## rhombohedral Cu₂VCl₆ (#146)
rev-vdW-DF2 results
enthalpy of formation: -0.98 eV/atom

## tetragonal Pb₂FeTaO₆ (#123)
mBEEF results
remark: not the ground state
calculated energy band gap: 0.00 eV

## cubic NbPt₃ (#221), on the lattice of NbIr3
MS2 results
density of states within about 0.2 eV of the Fermi energy: 1.237 states/eV per atom
mean carrier speed at the Fermi energy: 2.709 10⁵ m/s

## Sc3In5 (Cmmm)
DFT-PBEsol results
mean atomic volume: 21.9 Å³/atom